r2SCAN+rVV10//rev-vdW-DF2 run on *SiHF → *SiH + *F on CoSi2(111) (Si-terminated) (remark: not checked against measurements) finished: surface reaction energy ΔE, each adsorbate in its own cell = 0.01 eV
r2SCAN-D4//ωB97X-D3(BJ) run on gaseous SbMe2(iPr), name: isopropyldimethylantimony (remark: not checked against measurements) finished: vertical ionisation energy (VIE) = 8.00 eV, AIE = 7.56 eV
ωB97M(2)//PBE0-D3(BJ) run on gas-phase reaction InEt2(hmds) → InEt2 + hmds, hmds: bis(trimethylsilyl)amido (remark: not checked against measurements) finished: reaction enthalpy for bond cleavage at 298 K = 364.0 kJ mol⁻¹
HSE06-D3(BJ)//r2SCAN+rVV10 run on hydroxylated monoclinic ZrO2(-111), with 4.5 bridging OH per nm², (cyclopentadienyl)tris(dimethylamido)hafnium adsorbed, 1.33 nm² cell (remark: not checked against measurements; a lower, reacted state exists; includes a rearrangement of the surface) finished: molecular adsorption energy (negative if bound) = -1.61 eV